Computed values

Ca₃Zn₁₁ (space group Immm, No. 71) by r²SCAN → width of hyperbolic range 0.00 eV, mean interband ε2 from 800 to 2500 nm 56
MgPd₅In₄ (space group P4/mmm, No. 123) by r²SCAN → width of hyperbolic range 0.00 eV, mean interband ε2 from 800 to 2500 nm 11
MgAgIn₁₄ (space group P4/mmm, No. 123) by r²SCAN → width of hyperbolic range 0.00 eV, mean interband ε2 from 800 to 2500 nm 88
SrGa4Sn2 (space group C2/c) by r²SCAN → width of hyperbolic range 0.00 eV, mean interband ε2 from 800 to 2500 nm 57
NiCu₄Zn₄ (space group I4/mmm, No. 139) by r²SCAN → width of hyperbolic range 0.00 eV, mean interband ε2 from 800 to 2500 nm 12
Co₂RhGa₄ (space group I4/mmm, No. 139) by r²SCAN → width of hyperbolic range 0.00 eV, mean interband ε2 from 800 to 2500 nm 30
Ta₃Si₂ (space group P4/mbm, No. 127) by r²SCAN → width of hyperbolic range 0.00 eV, mean interband ε2 from 800 to 2500 nm 38
Fe₆CoPt (space group R3̄m, No. 166) by r²SCAN → width of hyperbolic range 0.00 eV, mean interband ε2 from 800 to 2500 nm 41